DFT results

orthorhombic Ag3Pt2Sc2Hf (Amm2)
functional: r2SCAN+rVV10
remark: doubtful: it includes the strain energy of another functional's geometry
energy of mixing from Sc3Pt2Ag3 and Hf3Pt2Ag3 in the P-62m structure: -5.516 meV/atom